DFT results

NdZnAsO in R-3m by r2SCAN (remark: 4f moments left out) => magnetic moment per atom 0.0 Bohr magnetons per atom
NaAcAu<sub>2</sub> in Fm-3m by r2SCAN => magnetic moment per atom 0.0 Bohr magnetons per atom
Sc<sub>4</sub>HfSiN<sub>4</sub> in R-3m by r2SCAN => magnetic moment per atom 0.0 Bohr magnetons per atom
Hg2BeTe3 in Cc by r2SCAN => magnetic moment per atom 0.0 Bohr magnetons per atom